{"compound": "HfZr5N6", "space_group": "P-6m2, no. 187", "method": "optB88-vdW", "D(E) averaged from about 0.4 eV below to about 0.4 eV above EF [states/eV per atom]": 0.266}